Computed values

| Compound | Functional | Result |
|---|---|---|
| I-42d CdSnP2(110) on I-42d CdGeAs2(110) | r2SCAN+rVV10 with HSE06 band edges | ΔE$_v$ (CdSnP$_2$ relative to CdGeAs$_2$) -0.406 eV; ΔE$_c$ (CdSnP$_2$ relative to CdGeAs$_2$) 0.339 eV |
| cubic ZnS(110)/monoclinic Al$_2$O$_3$(100) stack, fit 2 | r2SCAN+rVV10 with HSE06 band edges | ΔE$_v$ (ZnS relative to Al$_2$O$_3$) 1.27 eV; ΔE$_c$ (ZnS relative to Al$_2$O$_3$) -1.96 eV |
| F-43m LiZnP(110) on F-43m AlAs(110) | r2SCAN+rVV10 with HSE06 band edges | ΔE$_v$ (LiZnP relative to AlAs) 0.397 eV; ΔE$_c$ (LiZnP relative to AlAs) 0.269 eV |
| Fm-3m PbF2(110) on F-43m InP(110) | r2SCAN+rVV10 | work per unit area to separate the interface into two free surfaces 0.830 J/m²; smallest cross-interface atomic separation 2.13 Å; interfacial dipole -0.931 eV |